Simulation summary

intergranular diffusion of Fe in fcc Al along the (321)[-111] symmetric tilt CSL boundary (Σ7) by DFT-r2SCAN (remark: this method missed its lab check; metastable, as the host can rebuild around the defect) -> segregation energy from its most stable site in bulk Al (negative if bound) -0.67 eV